compound & system & functional & remark & heaped or upright form energy, taken relative to the flat-lying form [eV] \\
\hline
cluster of 2 Bi atoms on the bare RuAl(110) surface & adsorption only, no surface reaction & DFT (PBEsol) & the same calculation in r2SCAN+rVV10 missed its lab check & 3.40 \\
Ti_5 on clean monoclinic HfO$_2$($\bar{1}$11) & adsorption only, no surface reaction & rev-vdW-DF2 & the same calculation in r2SCAN+rVV10 missed its lab check; the flat form isn't level & -0.17 \\
Ru 3-atom cluster on α-cristobalite SiO$_2$(101) with 4.9 Cl per square nanometre & adsorption only, no surface reaction & r2SCAN+rVV10 & this method missed its lab check; rests on an intact structure that is metastable against reacting with the surface & 0.01 \\
4-atom platinum cluster supported on β-Si$_3$N$_4$(10$\bar{1}$0) bearing 4.5 NH$_2$ and 4.5 NH per square nanometre & adsorption only, no surface reaction & rev-vdW-DF2 & the same calculation in r2SCAN+rVV10 missed its lab check; rests on an intact structure that is metastable against reacting with the surface; the flat form isn't level & -0.01 \\
Mg cluster of 3 atoms on the hydroxylated α-Al$_2$O$_3$(0001) surface, with 15.3 bridging OH per nm² & adsorption only, no surface reaction & rev-vdW-DF2 & the same calculation in r2SCAN+rVV10 missed its lab check; may include a change of the surface itself; the flat form isn't level & -0.48 \\
4-atom Ti nanocluster on bare Si-Co-Si-terminated CoSi$_2$(111) & adsorption only, no surface reaction & r2SCAN+rVV10 & this method missed its lab check; the flat form isn't level & 4.56 \\
Sn_3 on Mo(110)-(2×1)-O (0.5 ML, threefold hollow sites) & adsorption only, no surface reaction & RPBE & the same calculation in r2SCAN+rVV10 missed its lab check & 0.52 \\
magnesium cluster containing 5 atoms, supported on ruthenium(0001) & adsorption only, no surface reaction & r2SCAN+rVV10 & this method missed its lab check; the program warned about an electronic state & 1.09 \\
a 6-atom W cluster on bare hexagonal La2O3(0001) & unreacted with the surface & HSE06+D3(BJ)//r2SCAN+rVV10 & the same calculation in r2SCAN+rVV10 missed its lab check; rests on an intact structure that is metastable against reacting with the surface; the flat form isn't level & -0.31 \\
tungsten cluster (n = 2) on a graphene support & adsorption only, no surface reaction & rev-vdW-DF2 & the same calculation in r2SCAN+rVV10 missed its lab check & -0.16 \\
cluster of 3 Sn atoms on the bare GaAs(110) surface & adsorption only, no surface reaction & DFT (PBEsol) & the same calculation in r2SCAN+rVV10 missed its lab check; the flat form isn't level & 0.85 \\
supported Sn_6 cluster on 1L SnS$_2$ (1T polytype) & adsorption only, no surface reaction & r2SCAN+rVV10 & this method missed its lab check & 0.07 \\
a 4-atom Sb cluster on bare TaC(100) & unreacted with the surface & DFT (PBEsol) & the same calculation in r2SCAN+rVV10 missed its lab check & 0.75 \\
6-atom Re cluster on a free-standing MoS$_2$ monolayer with 1/16 of the top-layer S atoms removed & adsorption only, no surface reaction & HSE06+D3(BJ)//r2SCAN+rVV10 & the same calculation in r2SCAN+rVV10 missed its lab check; the flat form isn't level & -1.11 \\
a 4-atom Fe cluster on bare wurtzite ZnO(10-10) & unreacted with the surface & r2SCAN+rVV10 & this method missed its lab check; the flat form isn't level & 0.29 \\
cluster of 3 Bi atoms on the bare RuO$_2$(110) surface & adsorption only, no surface reaction & r2SCAN+rVV10 & this method missed its lab check; the slab's magnetism may be an artefact & 1.09 \\
titanium cluster containing 5 atoms, supported on rhodium(111) & adsorption only, no surface reaction & r2SCAN+rVV10 & this method missed its lab check; a larger cell may hold a lower, longer shape; the program warned about an electronic state; the slab's magnetism may be an artefact & 2.63 \\
a 3-atom Zn cluster on bare Si(100), with buckled dimers (p(2×2)) & unreacted with the surface & DFT (PBEsol) & the same calculation in r2SCAN+rVV10 missed its lab check; may include a change of the surface itself & 0.33 \\
a 4-atom Ni cluster on bare rutile TiO2(110) & unreacted with the surface & HSE06+D3(BJ)//r2SCAN+rVV10 & the same calculation in r2SCAN+rVV10 missed its lab check; the program warned about an electronic state; depends on the slab's thickness & -0.09 \\
a 5-atom Zn cluster on Ta(110) & unreacted with the surface & RPBE & the same calculation in r2SCAN+rVV10 missed its lab check & 0.42 \\
a 6-atom Zn cluster on W(110), with half a layer of O in threefold hollows (2×1) & unreacted with the surface & RPBE & the same calculation in r2SCAN+rVV10 missed its lab check; a larger cell may hold a lower, longer shape; the flat form isn't level & 0.03 \\
a 5-atom Sn cluster on Pt(111) & unreacted with the surface & r2SCAN+rVV10 & this method missed its lab check; the program warned about an electronic state & 2.45 \\
supported Mg_5 cluster on bare β-phase Mo$_2$N(001) & adsorption only, no surface reaction & DFT (PBEsol) & the same calculation in r2SCAN+rVV10 missed its lab check; a larger cell may hold a lower, longer shape & 1.17 \\